Calculated properties

amorphous Si3N4 with 4.3 NH2 and 4.3 NH per nm², reaction [C5H7O2]* + HfCpCl3 → Cl* + [C5H7O2]Hf(C5H5)Cl2 (HfCpCl3 = trichloro(cyclopentadienyl)hafnium) at a full inhibitor layer of acetylacetone (enol) (bound by Hacac + NH2* → C5H7O2* + NH3; 3.4 per nm²), less one molecule per cell,, 1.16 nm² cell / r2SCAN+rVV10 (remark: one patch of a glass that a learned potential made; the slab has a lower form) / QTAIM charge of the reacting Si atom at the transition state: 3.20 e / QTAIM charge of the reacting O atom at the transition state: -1.36 e / QTAIM charge of the reacting Hf atom at the transition state: 2.41 e / QTAIM charge of the reacting Cl atom at the transition state: -0.73 e